Simulation summary

| compound | symmetry | method | elastic tensor component C44 [GPa] | elastic tensor component C55 [GPa] | elastic tensor component C66 [GPa] | elastic tensor component C14 [GPa] | elastic tensor component C15 [GPa] | elastic tensor component C16 [GPa] |
|---|---|---|---|---|---|---|---|---|
| C₆H₁₆F₂N₄O₂ | P1 | r²SCAN+rVV10 | 5.0 | 5.9 | 8.3 | 1.0 | -2.5 | -1.8 |